Formula & Case & Method & Remark & Thermochemical threshold energy at 0 K [eV] \\
\hline
gas-phase dissociative ionization e⁻ + CHF=CF → CHF + CF⁺ + 2 e⁻ & parent molecule: 1,2-difluorovinyl radical & ωB97M-V//ωB97X-D3(BJ) & not checked against measurements & 13.44 \\
electron-attachment-induced cleavage of vapor-phase GeCl(NH2)2 into neutral Ge(NH2)2 and the atomic chlorine anion & - & CCSD(T)//ωB97X-D3(BJ) & not checked against measurements & -1.56 \\
electron-attachment-induced cleavage of vapor-phase IrHF3 into neutral IrHF2 and the atomic fluorine anion & - & ωB97M-V//ωB97X-D3(BJ) & not checked against measurements & -0.51 \\
fragmentation of gaseous Ru(C6H6) into Ru⁻ and C6H6 upon electron attachment & - & ωB97M-V//ωB97X-D3(BJ) & not checked against measurements; an atom's spin-orbit lowering may be too small & 0.96 \\
gas-phase dissociative electron attachment e⁻ + BuPO3H2 → CH3CH2CH2CH2P(O)OH + OH⁻ & parent molecule: butylphosphonic acid & CCSD(T)//ωB97X-D3(BJ) & not checked against measurements & 3.37 \\
the gas-phase dissociative ionization e⁻ + SiH(NSi2H6) → SiH + NSi2H6⁺ (rearranged) + 2 e⁻ & - & CCSD(T)//ωB97X-D3(BJ) & not checked against measurements & 10.44 \\
gas-phase dissociative ionization e⁻ + SiH3(nPr) → SiH3 + nPr⁺ (rearranged) + 2 e⁻ & - & PBE0-D3(BJ)//ωB97X-D3(BJ) & not checked against measurements & 10.65 \\
electron-impact fragmentation of Zn(NCO)2 gas into the positive ion Zn(NCO)⁺ and the negative ion NCO⁻ & - & r2SCAN-D4//ωB97X-D3(BJ) & not checked against measurements & 9.93 \\
the gas-phase dissociative electron attachment e⁻ + SiOI → SiO + I⁻ & - & PBE0-D3(BJ)//ωB97X-D3(BJ) & not checked against measurements & -2.15 \\
electron-attachment-induced cleavage of vapor-phase SiFClI2 into neutral SiFClI and the atomic iodine anion & - & r2SCAN-D4//ωB97X-D3(BJ) & not checked against measurements & -0.03 \\
electron-attachment-induced cleavage of vapor-phase AlHI into neutral AlI and the atomic hydrogen anion & - & r2SCAN-D4//ωB97X-D3(BJ) & not checked against measurements & 1.12 \\
dissociative ionization channel e⁻ + Al(CF3)3 → Al(CF3)2⁺ + CF3 + 2e⁻ (gas phase, rearranged cation) & - & r2SCAN-D4//ωB97X-D3(BJ) & not checked against measurements & 8.15 \\